Relaxed structures from a DFT study of these cases:
- bulk polar (Pca21) Hf0.5Zr0.5O2; ordered alloy, stress-free
- bulk hcp Ru; stress-free
- a shorted capacitor of polar (Pca21) Hf0.5Zr0.5O2 (111) between Ru(0001) electrodes; 6 cation planes thick, ordered alloy, hcp Ru strained to fit the film, abrupt single-domain model

They can include metastable forms, forms that only their symmetry keeps from distorting, and reference structures, such as a clean host or a free molecule. Many lattices were held, and may come from another functional. Learned potentials proposed many of the starting structures, and made any amorphous part.

A periodic stack of film and electrode (4 Ge, 10 Hf, 48 O, 42 Ru and 10 Zr atoms), relaxed in r2SCAN+rVV10 with its third lattice vector free:
114
Lattice="-3.4862 6.227 0 -7.2698 0 0 -0.9949 -2.7256 30.5081" pbc="T T T"
Hf -8.947 3.237 0.155
O -3.513 2.011 0.481
O -9.031 5.402 0.912
O -6.932 2.951 0.953
O -0.641 0.413 1.697
O -4.585 3.782 1.911
O -3.319 0.012 2.059
O -9.127 3.219 2.252
Hf -3.551 2.058 2.746
O -5.469 1.187 2.76
Zr -7.279 2.11 2.884
Zr -8.667 5.293 2.987
Hf -5.162 5.362 3.076
O -6.932 4.126 3.491
O -1.758 1.225 3.797
O -3.218 5.126 3.87
O -4.102 2.556 4.623
O -4.579 -0.36 4.942
O -6.826 2.134 5.058
O -5.345 5.343 5.206
O -8.96 3.315 5.668
Hf -7.012 4.161 5.726
Zr -3.5 4.234 5.838
Zr -1.402 1.182 5.913
Hf -5.162 1.265 6.021
O -6.939 0.019 6.438
O -3.215 1.039 6.821
O -5.224 3.347 6.756
O -7.586 4.672 7.589
O -8.084 1.746 7.883
O -10.304 4.266 8.008
O -5.346 1.223 8.143
O -5.177 5.434 8.625
Hf -7.02 0.063 8.687
Zr -3.497 0.134 8.774
Zr -4.883 3.301 8.876
Hf -8.642 3.381 8.963
O -3.154 2.143 9.392
O -5.207 -0.762 9.724
O -6.699 3.126 9.723
O -7.592 0.556 10.567
O -4.275 3.891 10.832
O -3.01 0.191 10.953
O -8.841 3.326 11.079
O -5.145 1.354 11.51
Hf -3.222 2.176 11.624
Zr -6.987 2.254 11.72
Zr -4.841 -0.811 11.807
Hf -1.422 -0.751 11.923
O -6.681 4.284 12.206
O -6.691 -0.969 12.702
O -8.718 1.382 12.796
O -3.874 2.797 13.523
O -4.265 0.07 13.756
O -6.492 1.965 13.768
O -1.506 -1.138 13.979
O -8.75 3.664 14.34
Ge -10.428 4.411 14.303
Ge -4.901 1.651 14.606
Ge -8.192 1.964 14.677
Ge -3.015 -0.777 14.929
O -2.493 1.016 15.203
O -6.638 -0.351 15.429
O -3.628 3.691 16.042
Ru -4.836 2.429 17.013
Ru -7.849 -0.861 17.118
Ru -7.371 1.746 17.15
Ru -6.76 4.392 17.138
Ru -5.341 -0.101 17.153
Ru -2.619 0.818 17.241
Ru -9.235 3.445 17.184
Ru -4.788 -1.564 19.198
Ru -2.172 -0.707 19.195
Ru -6.832 0.221 19.219
Ru -4.232 1.106 19.178
Ru -8.848 1.993 19.227
Ru -6.241 2.869 19.193
Ru -10.918 3.755 19.187
Ru -3.239 -1.858 21.304
Ru -7.895 -0.969 21.288
Ru -5.259 -0.065 21.311
Ru -2.667 0.81 21.312
Ru -7.303 1.712 21.302
Ru -4.692 2.591 21.29
Ru -9.348 3.484 21.296
Ru -4.782 -1.569 23.425
Ru -2.19 -0.68 23.435
Ru -6.832 0.206 23.423
Ru -4.21 1.114 23.445
Ru -8.864 1.98 23.438
Ru -10.907 3.76 23.446
Ru -6.235 2.879 23.457
Ru -7.9 -0.968 25.516
Ru -5.279 -0.077 25.519
Ru -9.331 3.482 25.511
Ru -3.249 -1.87 25.576
Ru -2.679 0.792 25.571
Ru -7.289 1.69 25.553
Ru -4.694 2.591 25.601
Ru -4.785 -1.598 27.54
Ru -6.806 0.204 27.519
Ru -8.84 1.962 27.523
Ru -7.313 -2.373 27.563
Ru -2.166 -0.74 27.584
Ru -4.258 1.091 27.63
Ru -6.311 2.85 27.663
O -8.805 1.731 29.486
O -2.071 -1.096 29.628
O -6.635 -1.647 29.662
O -4.278 1.467 29.733
O -6.453 2.621 30.026
Zr -6.183 0.468 30.407
Zr -8.332 3.491 30.436
Hf -4.523 3.471 30.36

A periodic stack of film and electrode (4 Ge, 10 Hf, 48 O, 42 Ru and 10 Zr atoms), relaxed in r2SCAN+rVV10 with its third lattice vector free:
114
Lattice="-3.4862 6.227 0 -7.2698 0 0 0.461 2.7802 30.7056" pbc="T T T"
Ge -4.99 3.35 0.325
O -8.532 5.167 0.549
O -4.215 1.758 0.605
O -6.744 3.143 0.729
O -0.785 0.407 1.652
O -4.595 3.739 2.046
O -1.843 3.223 2.314
O -6.841 6.273 2.361
Hf -3.493 2.026 2.743
O -5.598 1.097 2.774
Zr -7.314 2.12 2.885
Zr -8.652 5.249 2.868
Hf -5.204 5.369 3.155
O -6.91 4.064 3.498
O -1.65 1.199 3.857
O -3.224 5.084 3.88
O -4.068 2.439 4.627
O -8.132 5.737 4.962
O -6.821 2.103 5.09
O -5.371 5.309 5.245
Hf -7.03 4.105 5.729
O -1.696 3.233 5.758
Zr -3.475 4.191 5.787
Zr -1.393 1.13 5.948
Hf -5.152 1.19 5.984
O -3.165 6.192 6.467
O -5.184 3.296 6.741
O -3.222 0.942 6.839
O -7.553 4.573 7.637
O -0.813 1.689 7.941
O -3.027 4.205 8.028
O -5.351 1.179 8.142
O -5.173 5.38 8.63
Hf -3.223 6.22 8.671
Zr -4.886 3.257 8.836
Zr -6.984 6.296 8.773
Hf -1.371 3.334 8.974
O -3.167 2.082 9.409
O -8.706 5.425 9.732
O -6.683 3.08 9.811
O -3.802 6.713 10.577
O -4.265 3.854 10.822
O -6.512 6.289 10.972
O -1.549 3.309 11.12
O -5.169 1.252 11.598
Hf -3.232 2.118 11.587
Zr -6.991 2.165 11.71
Zr -8.352 5.36 11.825
Hf -4.834 5.433 11.945
O -6.594 4.186 12.403
O -1.483 1.315 12.686
O -2.888 5.28 12.791
O -3.892 2.749 13.388
O -7.661 5.971 13.791
O -6.572 2.154 13.885
O -5.013 5.463 14.152
O -1.342 3.477 14.486
Hf -6.705 4.22 14.554
Zr -3.222 4.241 14.7
Zr -4.538 7.487 14.76
Hf -8.353 7.556 14.79
O -2.736 6.327 15.378
O -2.949 1.593 15.488
O -5.022 3.35 15.521
Ru -9.402 6.567 17.442
Ru -5.238 3.148 17.545
Ru -7.298 4.851 17.538
Ru -6.609 7.533 17.511
Ru -0.586 2.25 17.563
Ru -2.571 3.985 17.609
Ru -4.653 5.747 17.568
Ru -8.248 7.811 19.524
Ru -2.128 2.47 19.606
Ru -6.795 3.39 19.605
Ru -4.161 4.262 19.605
Ru -8.812 5.162 19.598
Ru -6.21 6.031 19.581
Ru -3.582 6.94 19.58
Ru -0.576 2.191 21.688
Ru -5.229 3.069 21.688
Ru -2.618 3.969 21.697
Ru -7.27 4.869 21.698
Ru -4.656 5.757 21.675
Ru -9.293 6.66 21.676
Ru -6.709 7.526 21.684
Ru -2.128 2.486 23.824
Ru -6.81 3.356 23.813
Ru -4.163 4.252 23.82
Ru -1.56 5.146 23.821
Ru -6.212 6.036 23.823
Ru -3.58 6.938 23.823
Ru -8.243 7.801 23.835
Ru -5.227 3.066 25.901
Ru -2.621 3.98 25.949
Ru -7.28 4.859 25.922
Ru -4.641 5.757 25.898
Ru -6.7 7.526 25.93
Ru -2.063 6.621 25.977
Ru -4.07 8.376 25.954
Ru -6.738 3.35 27.897
Ru -4.167 4.16 27.959
Ru -1.499 5.106 28.003
Ru -6.304 6.057 27.951
Ru -8.217 7.798 27.961
Ru -5.637 8.729 27.954
Ru -3.531 7.005 28.127
O -4.739 5.7 29.139
O -6.326 3.545 29.861
O -5.7 8.713 30.131
Ge -4.007 3.118 30.206
O -1.305 4.918 30.194
Ge -7.575 6.431 30.226
O -3.549 7.454 30.291
Ge -0.579 3.105 30.626
